{"formula": "fcc Cu(001) / Ru-terminated CsCl-type RuAl(001) junction", "case": "stacking from bottom to top, 13:10 coincidence cell, strain ≤ 1.7%, close-packed rows rotated by 15° from one crystal to the next", "xc": "r2SCAN", "remark": "this method missed its lab check; an idealized interface; a layer is distorted or partly rebuilt; a lower structure may exist", "work of adhesion (between the lower Cu and the upper RuAl) [J/m²]": 3.36}
{"formula": "junction with 6 atomic layers of NaCl-type TiN(001) between two hcp Ru(0001) electrodes", "case": "bottom/middle/top, surface cell ratio 16:11:16, ε_max = 2.1%, in-plane rotation of close-packed rows between adjacent crystals 4° (lower interface), 4° (upper interface)", "xc": "RPBE", "remark": "the same calculation in r2SCAN missed its lab check; an idealized interface; a lower structure may exist", "work of adhesion (between the TiN and the upper Ru) [J/m²]": 1.45}
{"formula": "hcp Ru(0001) / 1 atomic plane of bcc Mo(110) / hcp Ru(0001) junction", "case": "bottom/middle/top, surface cell ratio 15:14:15, ε_max = 1.8%, in-plane rotation of close-packed rows between adjacent crystals 11° (lower interface), 11° (upper interface)", "xc": "r2SCAN", "remark": "this method missed its lab check; an idealized interface; a layer is distorted or partly rebuilt", "work of adhesion (between the Mo and the upper Ru) [J/m²]": 5.58}
{"formula": "L12 Al3Sc(111) / Si-terminated fluorite NiSi2(111) junction", "case": "stacking from bottom to top, 3:7 coincidence cell, strain ≤ 0.3%, close-packed rows rotated by 11° from one crystal to the next", "xc": "r2SCAN", "remark": "this method missed its lab check; an idealized interface", "work of adhesion (between the lower Al3Sc and the upper NiSi2) [J/m²]": 1.82}
{"formula": "all-(111) fcc Cu/rock-salt TiN/fcc Cu junction with 7 atomic planes of N-terminated TiN", "case": "bottom-up layer order, 13:9:13 surface meshes in the common cell, largest strain 1%, in-plane misorientation of close-packed rows 14° between layers 1 and 2 and 14° between layers 2 and 3, twinned electrodes", "xc": "RPBE", "remark": "the same calculation in r2SCAN missed its lab check; an idealized interface", "work of adhesion (between the TiN and the upper Cu) [J/m²]": 0.94}
{"formula": "bcc Mo(110) / 4 atomic planes of fcc Ir(111) / bcc Mo(110) junction", "case": "bottom/middle/top, surface cell ratio 14:15:14, ε_max = 1.5%, in-plane rotation of close-packed rows between adjacent crystals 11° (lower interface), 11° (upper interface)", "xc": "PBEsol", "remark": "the same calculation in r2SCAN missed its lab check; an idealized interface", "work of adhesion (between the Ir and the upper Mo) [J/m²]": 5.39}
{"formula": "the fcc Cu(111) / one sheet of 2H-TaS2 / fcc Cu(111) junction", "case": "listed from the bottom up, matched at 12:7:12 surface cells, strained by up to 0.4%, each crystal's close-packed rows turned from the last one's by 11° then 11°, the two leads aligned, taking the sheet's zigzag rows", "xc": "r²SCAN+rVV10", "remark": "the same calculation in r2SCAN missed its lab check; an idealized interface", "work of adhesion (between the 2H-TaS2 and the upper Cu) [J/m²]": 1.54}
{"formula": "Rh/Ru/Rh trilayer of fcc Rh(111) and hcp Ru(0001), the Ru being 2 atomic planes thick", "case": "ordered from bottom to top, strained by ≤ 0.4%, parallel close-packed rows, top and bottom leads aligned", "xc": "PBEsol", "remark": "the same calculation in r2SCAN missed its lab check; an idealized interface", "work of adhesion (between the Ru and the upper Rh) [J/m²]": 5.54}
{"formula": "hcp Ru(0001) / Mo-terminated W5Si3-type Mo5Si3(110) junction", "case": "stacking from bottom to top, 16:3 coincidence cell, strain ≤ 1.3%, close-packed rows rotated by 9° from one crystal to the next", "xc": "PBEsol", "remark": "the same calculation in r2SCAN missed its lab check; an idealized interface; a lower structure may exist", "work of adhesion (between the lower Ru and the upper Mo5Si3) [J/m²]": 5.16}
{"formula": "bcc W(110) / L12 Al3Sc(111) junction", "case": "stack given from the bottom up, 12/3 in-plane cell matching, maximum strain 2.6%, parallel close-packed rows", "xc": "PBEsol", "remark": "the same calculation in r2SCAN missed its lab check; an idealized interface", "work of adhesion (between the lower W and the upper Al3Sc) [J/m²]": 4.17}
{"formula": "15 atomic planes of N-terminated cubic (rock-salt) TiN(111) sandwiched between two bcc Mo(110) electrodes", "case": "stacking listed from the bottom, 10:9:10 coincidence supercell, up to 0.9% strain, close-packed rows aligned", "xc": "RPBE", "remark": "the same calculation in r2SCAN missed its lab check; an idealized interface", "work of adhesion (between the TiN and the upper Mo) [J/m²]": 3.85}
{"formula": "bcc W(110) / D022 Al3Nb(112) junction", "case": "stack given from the bottom up, 12/3 in-plane cell matching, maximum strain 1%, parallel close-packed rows", "xc": "PBEsol", "remark": "the same calculation in r2SCAN missed its lab check; an idealized interface", "work of adhesion (between the lower W and the upper Al3Nb) [J/m²]": 4.56}
{"formula": "bcc Mo(110) / L12 Al3Lu(111) junction", "case": "stack given from the bottom up, 18/4 in-plane cell matching, maximum strain 2.3%, parallel close-packed rows", "xc": "PBEsol", "remark": "the same calculation in r2SCAN missed its lab check; an idealized interface", "work of adhesion (between the lower Mo and the upper Al3Lu) [J/m²]": 3.88}
{"formula": "the coincidence interface of Ir(111) with Al-terminated α-Al2O3(0001)", "case": "matched at 3:1 surface cells, rotated by 30°, Al2O3 strained by -1.1% and -1.1%", "xc": "RPBE", "remark": "the same calculation in r2SCAN missed its lab check; an idealized interface", "work of adhesion [J/m²]": 0.57}
{"formula": "bcc W(110) / 4 atomic planes of hcp Ti(0001) / hcp Ru(0001) junction", "case": "bottom/middle/top, surface cell ratio 10:9:12, ε_max = 3.8%, in-plane rotation of close-packed rows between adjacent crystals 0° (lower interface), 29° (upper interface)", "xc": "RPBE", "remark": "the same calculation in r2SCAN missed its lab check; an idealized interface", "work of adhesion (between the lower W and the Ti) [J/m²]": 4.44, "work of adhesion (between the Ti and the upper Ru) [J/m²]": 4.26}
{"formula": "CsCl-type RhAl(110) / Ti-terminated rock-salt TiN(111) (7 atomic planes) / CsCl-type RhAl(110) junction", "case": "bottom/middle/top, surface cell ratio 6:10:6, ε_max = 1.7%, in-plane rotation of close-packed rows between adjacent crystals 19° (lower interface), 19° (upper interface)", "xc": "r2SCAN", "remark": "this method missed its lab check; an idealized interface", "work of adhesion (between the TiN and the upper RhAl) [J/m²]": 3.84}